Formula  Symmetry  Case  Method  Remark  Result
Rh3BSn  I4/mcm  (100) surface plane, 5.7 Å thick film  r2SCAN  -  work function φ 4.3 eV
Pb2MgGeSe2S2  C2  -  PBEsol  doubtful: the cell and its end members may not have kept one structure  energy relative to the composition-weighted average of Pb2MgGeS4 and Pb2MgGeSe4 in their Pmm2 forms 5.725 meV per atom
Al8Ge  I4/mmm  neutral Al vacancy (next to 10 Al and 2 Ge), 27-atom cell, Ge-rich  MACE-MPA-0 (machine-learned potential)  -  formation enthalpy 0.5 eV
La3Bi7  Cmmm  (010) surface, 13.1 Å film  LDA  doubtful: it includes the strain energy of another functional's geometry  surface energy per unit area 0.6 J/m2